{"formula": "AgTlGeSe4", "sg": "I-4", "xc": "DFT-PBEsol", "elastic modulus C44 [GPa]": 20.44, "Poisson's ratio (Voigt–Reuss–Hill average)": 0.283, "speed of sound (longitudinal, polycrystalline) [km/s]": 2.941, "aggregate shear-wave velocity VS [km/s]": 1.619, "Debye characteristic temperature from elastic data [K]": 182.0}